Simulation summary

* (1 0 0) orthorhombic ordered Ge$_{0.5}$Si$_{0.5}$O$_{2}$ surface (Pmn2$_{1}$, #31), 7.0 Å film: PBEsol surface energy σ 2.53 J/m²